First-principles data

Y3RuAg in C2/m by r2SCAN meta-GGA (remark: metallic, and in good metals electrons carry most of the heat) → K/G 3.41, speed of longitudinal sound waves 3.78 km s⁻¹, v_t 1.73 km s⁻¹, average speed of sound 1.95 km s⁻¹, Debye temperature θ_D 200 K, minimum lattice thermal conductivity 0.48 W/(m·K)